We ran r2SCAN+D3(BJ) on a neutral vacancy on the Ti sublattice (V_Ti) in monoclinic PtTiS₃Se [Cm] (36-atom supercell, referenced to the pure elements) and found that its E_f is 6.37 eV. We ran HSE06+D3(BJ) on a neutral Se-on-Ga antisite (Se_Ga) (site 4 of 4) in monoclinic ordered GaSe₀.₇₅S₀.₂₅ [C2/m] (32-atom supercell, referenced to the pure elements) (remark: doubtful: it includes the strain energy of another functional's geometry) and found that its E_f is 2.77 eV. We ran r²SCAN on a neutral vacancy on the Zr sublattice (V_Zr) (12-fold site) in tetragonal AgPdZr₄ [P4/mmm] (24-atom supercell, referenced to the pure elements) and found that its E_f is 3.04 eV. When a neutral Te-on-Sc antisite (Te_Sc) (13-fold site) in hexagonal CoSc₆Te₂ [P6̄2m] (27-atom supercell, referenced to the pure elements) is calculated with MACE-MPA-0 (machine-learned potential), the E_f is -0.21 eV. When a neutral vacancy on the Hf sublattice (V_Hf) (next to 2 Hf, 4 In and 8 Zn) in orthorhombic InZn₃Hf₂ [Fmmm] (36-atom supercell, referenced to the pure elements) is calculated with GGA-PBEsol, the E_f is 1.90 eV. When a neutral Cu interstitial (Cuᵢ) in tetragonal La₃Si₂N₃O₄ [I4̄m2] (60-atom supercell, referenced to the pure elements) is calculated with PBEsol+D3(BJ) (remark: doubtful: it includes the strain energy of another functional's geometry), the E_f is 4.61 eV. When a neutral O interstitial (Oᵢ) in orthorhombic Ni₆PtMn₅ [Pmmm] (24-atom supercell, referenced to the pure elements) is calculated with GGA-PBEsol, the E_f is -0.64 eV. When neutral interstitial Al (Alᵢ) in rhombohedral Al₃Ga₄As₇ [R3] (42-atom supercell, referenced to the pure elements) is calculated with AM05 (remark: doubtful: it includes the strain energy of another functional's geometry), the E_f is 2.93 eV.